Calculated properties

DFT (r2SCAN) predicts that Hf2Ni9Ge (P4/mmm) has a states at the Fermi level per eV per atom of its element (Hf 5d) of 0.070, a states at the Fermi level per eV per atom of its element (Ni 3d) of 0.12, a states at the Fermi level per eV per atom of its element (Ge 4s) of 0.009 and a states at the Fermi level per eV per atom of its element (Ge 4p) of 0.25.

DFT (r2SCAN) gives MgCu4Al3 intermetallic (P4/mmm, no. 123) a states at the Fermi level per eV per atom of its element (Cu 3d) of 0.055 and a states at the Fermi level per eV per atom of its element (Al 3p) of 0.21.

DFT (r2SCAN) gives YMgPd4Ga2 (R-3m) a states at the Fermi level per eV per atom of its element (Y 4d) of 0.59, a states at the Fermi level per eV per atom of its element (Pd 4d) of 0.21, a states at the Fermi level per eV per atom of its element (Ga 4s) of 0.067 and a states at the Fermi level per eV per atom of its element (Ga 4p) of 0.47.

DFT (r2SCAN) gives WRu2Pt4 intermetallic (C2/m, no. 12) a states at the Fermi level per eV per atom of its element (W 5d) of 0.66, a states at the Fermi level per eV per atom of its element (Ru 4d) of 1.41 and a states at the Fermi level per eV per atom of its element (Pt 5d) of 0.68.

DFT (r2SCAN) gives the lanthanum copper phosphide LaCu5P3 (Cmcm, no. 63) a states at the Fermi level per eV per atom of its element (La 5d) of 0.20, a states at the Fermi level per eV per atom of its element (La 4f) of 0.11, a states at the Fermi level per eV per atom of its element (Cu 3d) of 0.13 and a states at the Fermi level per eV per atom of its element (P 3p) of 0.36.

DFT (r2SCAN) gives the gold zinc antimonide Au2ZnSb (R-3m, no. 166) a states at the Fermi level per eV per atom of its element (Au 5d) of 0.10, a states at the Fermi level per eV per atom of its element (Zn 3d) of 0.008, a states at the Fermi level per eV per atom of its element (Sb 5s) of 0.030 and a states at the Fermi level per eV per atom of its element (Sb 5p) of 0.74.

DFT (r2SCAN) predicts that ScCoAl intermetallic (Amm2, no. 38) has a states at the Fermi level per eV per atom of its element (Sc 3d) of 0.63, a states at the Fermi level per eV per atom of its element (Co 3d) of 0.66 and a states at the Fermi level per eV per atom of its element (Al 3p) of 0.27.

DFT (r2SCAN) gives NiAs-type CrSb (P6_3/mmc, no. 194) a states at the Fermi level per eV per atom of its element (Cr 3d) of 0.52, a states at the Fermi level per eV per atom of its element (Sb 5s) of 0.051 and a states at the Fermi level per eV per atom of its element (Sb 5p) of 0.19.